Computed values

| Crystal | Space group | Case | Theory | Result | experiment |
|---|---|---|---|---|---|
| Ge1 N4 Si2 | P2₁/m | under biaxial strain of -0.5% in the (010) plane | HSE06@PBE | theoretical Eg^dir 5.479 eV | - |
| Ag1 Al1 Li2 N2 | Pmn2₁ | - | PET-OMat-S (machine-learned potential) | mean atomic volume 10.7 Å³/atom | - |
| Li4 O8 Se1 Te1 | Amm2 | under biaxial strain of -1.5% in the (001) plane | DFT-PBEsol | me* 0.68 mₑ | - |
| WS2 | P42/mnm | - | PET-OMAD-S (machine-learned potential) | enthalpy of formation -0.50 eV/atom | WS2 (hexagonal, P63/mmc): formation enthalpy -259.4 kJ/mol, or -0.8962 eV/atom (298 K) |